DFT results

LiHoCdP2 (space group P3m1) / DFT (r2SCAN) / heat of formation -1.06 eV per atom
ScGa2CrSe6 (space group Pmn21) / r²SCAN+rVV10 / heat of formation -1.05 eV per atom
Mn₂₃Si₆ (space group Fm3̄m) / DFT (r2SCAN) / heat of formation -0.03 eV per atom
Hf2SiO6 (space group C2/c) / DFT (r2SCAN) / heat of formation -3.52 eV per atom